[GGA-PBE] hcp copper, -0.8% biaxial strain in the (0001) plane: density of states within about 0.2 eV of the Fermi energy = 0.336 states/eV per atom, average vF = 9.865 10⁵ m/s, E_strain = 1.477 meV atom⁻¹, average of the two in-plane principal stresses (tension taken as positive) = -2.286 GPa
[GGA-PBE] FeSc₃C₄ (Immm): density of states within about 0.2 eV of the Fermi energy = 0.377 states/eV per atom, spin polarization near the Fermi level = -5.37 %, maximum local spin moment = 0.675 μ_B
[RPBE] alpha-zirconium: density of states within about 0.2 eV of the Fermi energy = 0.990 states/eV per atom, average vF = 3.395 10⁵ m/s
[DFT-LDA] AlPdCuAg (F4̄3m), on the lattice of AgCuPdSn: density of states within about 0.2 eV of the Fermi energy = 0.356 states/eV per atom, average vF = 10.33 10⁵ m/s
[r²SCAN] bcc wolfram: density of states within about 0.2 eV of the Fermi energy = 0.393 states/eV per atom, average vF = 8.665 10⁵ m/s
[r²SCAN] ordered Zr₀.₅Ti₀.₅WSi₂ (Pm), +1.5% biaxial strain in the (001) plane: density of states within about 0.2 eV of the Fermi energy = 0.616 states/eV per atom
[GGA-PBE] MoV₂NbS₆ (R3), +0.5% biaxial strain in the (0001) plane: density of states within about 0.2 eV of the Fermi energy = 0.616 states/eV per atom, spin polarization near the Fermi level = 18.41 %, maximum local spin moment = 0.796 μ_B
[GGA-PBEsol] InAc₃ (P6₃/mmc): density of states within about 0.2 eV of the Fermi energy = 1.325 states/eV per atom
[DFT-LDA] Nb₂V₂ZrN₅ (Imm2): density of states within about 0.2 eV of the Fermi energy = 0.566 states/eV per atom
[DFT-LDA] PbZnSSe (P4/mmm), on the lattice of PbCdSSe: density of states within about 0.2 eV of the Fermi energy = 0.228 states/eV per atom, average vF = 6.621 10⁵ m/s
[PW91] Al₂NiRu (P4/mmm): density of states within about 0.2 eV of the Fermi energy = 0.365 states/eV per atom, average vF = 5.187 10⁵ m/s, isotropic shear modulus μ (Hill approximation) = 104.2 GPa, isotropic Young's modulus in the Voigt–Reuss–Hill (VRH) scheme = 263.1 GPa, elastic constant C11 = 292.9 GPa, elastic constant C12 = 132.8 GPa
[GGA-PBEsol] Ru₂TaTi (P4/mmm), +1% biaxial strain in the (110) plane: density of states within about 0.2 eV of the Fermi energy = 0.786 states/eV per atom, average vF = 3.548 10⁵ m/s, E_strain = 2.671 meV atom⁻¹, average of the two in-plane principal stresses (tension taken as positive) = 3.353 GPa
[r²SCAN] ordered Mg₀.₅Zn₂.₅Sb₂ (P4̄2m) (remark: doubtful): density of states within about 0.2 eV of the Fermi energy = 0.167 states/eV per atom
[GGA-PBEsol] ordered W₀.₅Mo₀.₅Te₂, 2D sheet: density of states within about 0.2 eV of the Fermi energy = 0.198 states/eV per atom
[GGA-PBEsol] BiRuSc₂O₆ (R3), +0.75% biaxial strain in the (0001) plane: density of states within about 0.2 eV of the Fermi energy = 0.488 states/eV per atom, spin polarization near the Fermi level = -97.68 %, maximum local spin moment = 0.809 μ_B
[rSCAN] VZrBa₂O₆ (P4/mmm): density of states within about 0.2 eV of the Fermi energy = 0.214 states/eV per atom, spin polarization near the Fermi level = 100 %, maximum local spin moment = 1.024 μ_B
[GGA-PBE] Sn₂Ag₂Sr (I4/mmm): density of states within about 0.2 eV of the Fermi energy = 0.313 states/eV per atom
[MS2] HfMg (P-6m2): density of states within about 0.2 eV of the Fermi energy = 0.641 states/eV per atom, average vF = 3.774 10⁵ m/s
[AM05] VSi (Cmmm): density of states within about 0.2 eV of the Fermi energy = 0.725 states/eV per atom
[r²SCAN] TiVO4 (Cmmm): density of states within about 0.2 eV of the Fermi energy = 0.440 states/eV per atom, spin polarization near the Fermi level = 100 %, maximum local spin moment = 0.845 μ_B
[WC] Ni₂CoPtB₂ (Fmm2), on the lattice of FeCoNi2B2: density of states within about 0.2 eV of the Fermi energy = 0.595 states/eV per atom, spin polarization near the Fermi level = -0.80 %, maximum local spin moment = 0.694 μ_B
[r²SCAN] Sn₂Mg₂As₃ (R3m): density of states within about 0.2 eV of the Fermi energy = 0.254 states/eV per atom
[PBE+D3(BJ)] PtSeTe (P3m1): density of states within about 0.2 eV of the Fermi energy = 0.332 states/eV per atom, average vF = 5.393 10⁵ m/s, polarization-averaged intraband plasma energy = 4.021 eV, ab-plane unscreened plasma frequency = 4.204 eV, Drude plasma frequency for light polarized along c = 3.628 eV, orientation-averaged ρλ product = 19.76 10⁻¹⁶ Ω m²
[GGA-PBE] Fe₂BaPSb (I4mm): density of states within about 0.2 eV of the Fermi energy = 0.693 states/eV per atom
[DFT-LDA] CaF2-type cobalt disilicide, at 4 GPa: density of states within about 0.2 eV of the Fermi energy = 0.334 states/eV per atom, average vF = 7.565 10⁵ m/s
[GGA-PBE] InAgNiMn (P4mm) (remark: not the ground state): density of states within about 0.2 eV of the Fermi energy = 0.691 states/eV per atom, average vF = 3.406 10⁵ m/s, spin polarization near the Fermi level = -29.07 %, maximum local spin moment = 3.614 μ_B
[GGA-PBE] Pd₂CoTi₃Ge₃ (Amm2), +0.5% uniaxial strain along [100]: density of states within about 0.2 eV of the Fermi energy = 0.785 states/eV per atom, E_strain = 0.212 meV atom⁻¹, stress along the uniaxial loading direction (positive for tension) = 0.538 GPa
[r²SCAN] MoTiS₃ (P2₁/m), -2.25% biaxial strain in the (001) plane: density of states within about 0.2 eV of the Fermi energy = 0.335 states/eV per atom, E_strain = 11.27 meV atom⁻¹, average of the two in-plane principal stresses (tension taken as positive) = -4.684 GPa
[GGA-PBE] Al₅AuW₂ (P4/mmm), +1.5% biaxial strain in the (001) plane, other dimensions held (remark: doubtful): density of states within about 0.2 eV of the Fermi energy = 0.204 states/eV per atom
[DFT-LDA] Cu₂AgTaTi (I4mm): density of states within about 0.2 eV of the Fermi energy = 0.997 states/eV per atom
[optB88-vdW] WNbS₂Se₂ (P6̄m2), +3% uniaxial strain along [11-20], other dimensions held: density of states within about 0.2 eV of the Fermi energy = 0.457 states/eV per atom
[GGA-PBE] tetragonal diplatinum silicide, +1% biaxial strain in the (001) plane: density of states within about 0.2 eV of the Fermi energy = 0.313 states/eV per atom, average vF = 8.537 10⁵ m/s, E_strain = 2.717 meV atom⁻¹, average of the two in-plane principal stresses (tension taken as positive) = 2.581 GPa